DFT results

monoclinic zirconium(IV) oxide, (F_O–Y_Zr) defect complex, charge -1, spin 1/2, on the O site with 3 Zr at a mean 2.09 Å, about C1 symmetry, nucleus: Zr with 6 O at 2.09 to 2.30 Å and 1 F at 2.18 Å, with the most spin
functional: PBEsol on HSE06 geometries
remark: hardly checked against measurements for such a metal; much of the isotropic part may be the PAW potential's error; the isotropic part is numerically unsure by about 3 MHz; the orbital term is left out, and may be large; the isotropic part lacks core polarization
a_iso(⁹¹Zr): 31.7 MHz

HfZrO4 in Pc, Ga on Hf's site next to interstitial H, polar orthorhombic phase, Hf and Zr in alternate (001) planes, charge +1, spin 1/2, about C1 symmetry, nucleus: Zr with 7 O at 2.04 to 2.28 Å, 2.14 Å from the atom with the most spin
functional: hybrid DFT (HSE06)
remark: a lower, rearranged state exists; the isotropic part is numerically unsure by about 3 MHz; the isotropic part lacks core polarization
a_iso(⁹¹Zr): 7.55 MHz